DFT results

Sc3CNCl2 (R3m) by r2SCAN+rVV10 → crystallographic density Dx 3.45 g/cc, cohesion energy 5.90 eV/atom
CaTiGe3O9 (P-6c2) by r2SCAN+rVV10 → crystallographic density Dx 3.94 g/cc, signed distance to the hull of all other phases (positive above) 121 meV per atom, cohesion energy 5.57 eV/atom
Li5Al3V2O10 (C2/m) by r2SCAN+U → crystallographic density Dx 3.79 g/cc, signed distance to the hull of all other phases (positive above) 22 meV per atom
InN (P63/mmc) by r²SCAN → crystallographic density Dx 8.32 g/cc, signed distance to the hull of all other phases (positive above) 452 meV per atom, cohesion energy 3.24 eV/atom, total DOS at the Fermi energy 0.15 per eV per atom [measured: InN (P63mc): cohesive energy = 3.86 eV per atom (heats of formation); InN (hexagonal, P63mc): density = 6.88 g/cm³ (298 K)]